When the reaction Rh(MeCp)* + O* → Rh(cyclo[C(CH2)CHCHCHCH])* + OH* on Rh(111) is calculated with RPBE//rev-vdW-DF2 (remark: this method puts whole depositions too far uphill), the reaction energy for separately adsorbed reactants and products is 0.91 eV.
We ran ωB97M-V//r2SCAN+rVV10 on the reaction C2H5* → H* + C2H4(g) (β-hydride elimination; the group's β H atom goes to the Si atom that bore the alkyl) at two neighbouring top atoms (Si-C2H5 and Si-H) on 4H-SiC (0001) surface with the remaining sites H-covered (surface cell area 0.98 nm²) (remark: not checked against measurements) and found that its reaction energy to the separated products is 1.46 eV, its reaction energy to the adsorbed products, before desorption is 1.29 eV and its E_des (product) is 0.17 eV.